First-principles data

formula, space group, case, functional, remark, result
HfZrCo2Zn2, Amm2, "[010], [100] shear strain component = +1.5%", GGA-PBEsol, -, electronic density of states near the Fermi level (within about 0.2 eV) 0.565 states/eV per atom; ΔE vs. the undeformed cell 1.140 meV atom⁻¹; shearing stress 1.671 GPa
Sc5PdGa4, P4/mmm, -, r²SCAN, -, electronic density of states near the Fermi level (within about 0.2 eV) 0.389 states/eV per atom; GH 38.03 GPa; Young's modulus (Voigt–Reuss–Hill average) 99.82 GPa; single-crystal elastic constant C11 111.5 GPa; single-crystal elastic constant C12 80.82 GPa; single-crystal elastic constant C13 76.42 GPa
YNiO2, P4/mmm, lattice fixed to that of LaNiO2, AM05+U, -, electronic density of states near the Fermi level (within about 0.2 eV) 0.336 states/eV per atom; mean magnitude of the group velocity on the Fermi surface 4.712 10⁵ m/s
Au4B, R-3m, biaxially strained by -2.4% in the (0001) plane, WC, -, electronic density of states near the Fermi level (within about 0.2 eV) 0.362 states/eV per atom
Co4PtAl5, P4/mmm, -, HSE, -, electronic density of states near the Fermi level (within about 0.2 eV) 0.110 states/eV per atom
Ta2W3Co4, P-3m1, on the lattice of Ta2W3Mo4, HSE, -, electronic density of states near the Fermi level (within about 0.2 eV) 0.367 states/eV per atom; spin polarization near EF 30.45 %; largest local magnetic moment (spin contribution) 2.055 Bohr magnetons
A15 Cr3Rh, -, biaxially strained by +1% in the (001) plane, r²SCAN, -, electronic density of states near the Fermi level (within about 0.2 eV) 1.518 states/eV per atom; ΔE vs. the undeformed cell 4.005 meV atom⁻¹; average in-plane stress (tensile positive) 5.042 GPa
Hf4Si2CP, P-3m1, -, GGA-PBEsol, -, electronic density of states near the Fermi level (within about 0.2 eV) 0.437 states/eV per atom; GH 71.44 GPa; Young's modulus (Voigt–Reuss–Hill average) 186.0 GPa; single-crystal elastic constant C11 208.3 GPa; single-crystal elastic constant C12 111.8 GPa; single-crystal elastic constant C13 134.6 GPa
α-WB, I41/amd, +1.5% uniaxial strain along [100], r2SCAN+rVV10, -, electronic density of states near the Fermi level (within about 0.2 eV) 0.279 states/eV per atom; ΔE vs. the undeformed cell 3.063 meV atom⁻¹; uniaxial stress σ (positive in tension) 6.562 GPa
ZrTi2Mo, P4/mmm, -, MS1, -, electronic density of states near the Fermi level (within about 0.2 eV) 1.565 states/eV per atom; mean magnitude of the group velocity on the Fermi surface 2.778 10⁵ m/s
Sc2Pd3ZnSi4, P-4m2, -, PBEsol+SOC, -, electronic density of states near the Fermi level (within about 0.2 eV) 0.310 states/eV per atom
Hf2Co6C, Fm-3m, spin-restricted, r²SCAN, -, electronic density of states near the Fermi level (within about 0.2 eV) 0.919 states/eV per atom
BaSrNi6, R-3m, 6 GPa, r²SCAN, -, electronic density of states near the Fermi level (within about 0.2 eV) 0.793 states/eV per atom
CdZnSe2, P4/mmm, -, r²SCAN, -, electronic density of states near the Fermi level (within about 0.2 eV) 0.262 states/eV per atom; mean magnitude of the group velocity on the Fermi surface 3.474 10⁵ m/s
AuAlTi2O6, P4/mmm, 6 GPa, GGA-PBEsol, "doubtful: the average over energy may be far from the value at the Fermi level itself, and can even change the other way", electronic density of states near the Fermi level (within about 0.2 eV) 0.216 states/eV per atom
TaRu, P4/mmm, "ε_[001] = -1.5%, uniaxial", HSE, -, electronic density of states near the Fermi level (within about 0.2 eV) 0.656 states/eV per atom; mean magnitude of the group velocity on the Fermi surface 7.636 10⁵ m/s
Y2Pt6Al, C2/m, biaxially strained by -1.5% in the (001) plane, LDA, -, electronic density of states near the Fermi level (within about 0.2 eV) 0.450 states/eV per atom
Nb2Ag, Fmmm, lattice fixed to that of Mo2Ag, r2SCAN+rVV10, -, electronic density of states near the Fermi level (within about 0.2 eV) 0.585 states/eV per atom; mean magnitude of the group velocity on the Fermi surface 5.330 10⁵ m/s
Ru4CuGa5, P4/mmm, -, SG4, -, electronic density of states near the Fermi level (within about 0.2 eV) 0.627 states/eV per atom
Y5ScFe2O2, Amm2, -, SOGGA, "doubtful: the run may have ended in a false, metastable or unconverged electronic or spin state", electronic density of states near the Fermi level (within about 0.2 eV) 0.719 states/eV per atom; spin polarization near EF 3.03 %; largest local magnetic moment (spin contribution) 0.200 Bohr magnetons
HfZrSnTe6, P3m1, biaxially strained by +0.8% in the (11-20) plane, rev-vdW-DF2, -, electronic density of states near the Fermi level (within about 0.2 eV) 0.344 states/eV per atom; ΔE vs. the undeformed cell 0.624 meV atom⁻¹; average in-plane stress (tensile positive) 0.414 GPa
Au2Ni3B2, C2/m, -, GGA-PBEsol, -, electronic density of states near the Fermi level (within about 0.2 eV) 0.388 states/eV per atom
TiIn2AlO6, R3, -, GGA-PBEsol, -, electronic density of states near the Fermi level (within about 0.2 eV) 0.393 states/eV per atom; spin polarization near EF 81.00 %; largest local magnetic moment (spin contribution) 0.419 Bohr magnetons
Pt3PdCo4, P4mm, no spin, HSEsol, -, electronic density of states near the Fermi level (within about 0.2 eV) 0.773 states/eV per atom
UAgSn, P63/mmc, -, HSE, -, electronic density of states near the Fermi level (within about 0.2 eV) 0.505 states/eV per atom; spin polarization near EF 10.09 %; largest local magnetic moment (spin contribution) 2.517 Bohr magnetons
Ti3Ir2PdZnIn2, Amm2, lattice fixed to that of Zr3Ir2PdZnIn2, r²SCAN, -, electronic density of states near the Fermi level (within about 0.2 eV) 0.705 states/eV per atom
RhPt2Cu4Ni, I4/mmm, biaxially strained by -1% in the (001) plane, PBEsol+SOC, -, electronic density of states near the Fermi level (within about 0.2 eV) 1.322 states/eV per atom
MnTeS2, R-3m, biaxially strained by -2% in the (0001) plane, HSE, -, electronic density of states near the Fermi level (within about 0.2 eV) 0.438 states/eV per atom; spin polarization near EF 30.93 %; largest local magnetic moment (spin contribution) 3.679 Bohr magnetons
Y4Ir3Au, P4/mmm, "ε_[100] = +3%, uniaxial", r²SCAN, -, electronic density of states near the Fermi level (within about 0.2 eV) 0.449 states/eV per atom; ΔE vs. the undeformed cell 3.795 meV atom⁻¹; uniaxial stress σ (positive in tension) 1.555 GPa
URe2, Fd-3m, -, HSE, -, electronic density of states near the Fermi level (within about 0.2 eV) 1.049 states/eV per atom; spin polarization near EF -9.88 %; largest local magnetic moment (spin contribution) 1.448 Bohr magnetons
Sc4BiS3, I4/mmm, "ε_[110] = +2%, uniaxial", LDA, -, electronic density of states near the Fermi level (within about 0.2 eV) 0.515 states/eV per atom
Rb2CuPo2, Ibam, "(001) in-plane biaxial strain of +1.5%, no out-of-plane cell relaxation", GGA-PBEsol, -, electronic density of states near the Fermi level (within about 0.2 eV) 0.869 states/eV per atom; ΔE vs. the undeformed cell 1.822 meV atom⁻¹; average in-plane stress (tensile positive) 0.521 GPa